DFT results

According to HSE06+D3(BJ), a 2D sheet of MoW₂NbS₈ [Pm, monoclinic] (1-layer slab) has a theoretical band gap of 0.00 eV.

At the SevenNet-l3i5 (machine-learned potential) level, CaTlSbCl6 [P312] (remark: without LO-TO splitting) shows a highest phonon wavenumber at q = 0 (without LO–TO splitting) of 231 1/cm.

At the r2SCAN+SOC level, Bi₂LaBa₇Se₄ [P1, triclinic] (middle dopant pair) (remark: doubtful: it includes the strain energy of another functional's geometry) shows a binding energy E_b of the defect pair (negative for attraction) of -0.122 eV.

At the HSE06 hybrid DFT level, NiPdSb₄ [P2₁/c, monoclinic] shows a N(E) within ~0.4 eV of E_F of 0.290 states/eV per atom.

At the DFT (PBEsol) level, K4NiO4 [C2/m] shows a N(E) within ~0.4 eV of E_F of 0.650 states/eV per atom, a spin polarisation in the vicinity of the Fermi level of -84.59 % and a maximum spin magnetic moment on a single atom of 0.830 μB.

At the r2SCAN meta-GGA level, CuNbSe₂ (11-20) [P6₃mc, hexagonal] (t_film = 7.0 Å) shows a specific surface energy of 0.91 J/m².

According to r2SCAN+rVV10, NiCuO₂ (100) [C2/m, monoclinic] (t_film = 7.2 Å) (remark: doubtful) has a maximum spin magnetic moment on a single atom of 1.555 μB.

According to TM, PdNiGe [P4/nmm] has a N(E) within ~0.4 eV of E_F of 0.224 states/eV per atom.

According to MS-PBEl, a neutral V_{Ta} center in Ti₃TaC₄ [Cmmm, orthorhombic] (vs. pure elements, 48 atoms/cell) (remark: doubtful: it includes the strain energy of another functional's geometry) has a ΔE_f of 7.59 eV.

At the r2SCAN+D3(BJ) level, GaIn₃AsSb₃ (11-20) [R3m, rhombohedral] (t_film = 11.2 Å) shows an EA of 4.07 eV.

According to HSE06 hybrid DFT, Ga₂Mg (110) [I4/mmm, tetragonal] (t_film = 6.4 Å) has a theoretical band gap of 0.00 eV.

At the r2SCAN meta-GGA level, SnAu₃Mg₂Sr₃ [Amm2, orthorhombic] shows a lattice parameter along the a axis of 4.327 Å, a lattice parameter b of 13.73 Å, a unit-cell parameter c of 8.007 Å, a ρ of 7.129 g/cm^3, a mean distance to the closest neighbouring atom of 2.997 Å and a shortest interatomic distance of 2.807 Å.